Sr2GeS3 (C2/c) / PBEsol / formation enthalpy: -1.5 eV per atom
Rb2AsGeH (P21/m) / r2SCAN / formation enthalpy: -0.4 eV per atom
SnTe3 (P4/nmm), initial space group P4/nmm / HSE06 (remark: doubtful: it includes the strain energy of another functional's geometry) / formation enthalpy: 0.0 eV per atom
Al3In5As5Sb3 (R3m) / PBEsol / formation enthalpy: -0.2 eV per atom
Pb3Ge3S2Se4 (P-3m1) / revTPSS (remark: doubtful: it includes the strain energy of another functional's geometry) / formation enthalpy: -0.4 eV per atom
Sc4SeS4 (C2/m) / r2SCAN / formation enthalpy: -2.1 eV per atom
Rh4Cr3 (I4/mmm) / r2SCAN / formation enthalpy: 0.1 eV per atom
NiRhVTa5 (Pmm2) / r2SCAN / formation enthalpy: -0.2 eV per atom
cubic perovskite caesium magnesium fluoride, initial space group I4/mcm / r²SCAN+D3(BJ)-ATM / formation enthalpy: -3.5 eV per atom
In2Al4P3Bi3 (P3m1) / HSE06 (remark: doubtful: it includes the strain energy of another functional's geometry) / formation enthalpy: -0.2 eV per atom
AlFe3B4 (Pmmm) / OFR2 (remark: doubtful: it includes the strain energy of another functional's geometry) / formation enthalpy: -0.3 eV per atom
GaMg (C2/m) / PET-OMat-S (machine-learned potential) (remark: doubtful: it relaxed to a cell whose proportions differ from the given one's by over 8%) / formation enthalpy: -0.1 eV per atom; vs experiment: GaMg (I41/a): formation enthalpy -21.07 kJ/mol (derived from measured fusion and liquid mixing enthalpies, fusion and mixing calorimetry)
Ir6CrTa (P4/mmm) / WC (remark: doubtful: it includes the strain energy of another functional's geometry) / formation enthalpy: -0.4 eV per atom
PdAu5 (P4/mmm) / r2SCAN / formation enthalpy: 0.0 eV per atom
ZrInN2 (Imma) / MACE-MPA-0 (machine-learned potential) / formation enthalpy: -0.5 eV per atom
MoPt3 (P63/mmc) / MS-B86bl / formation enthalpy: -0.3 eV per atom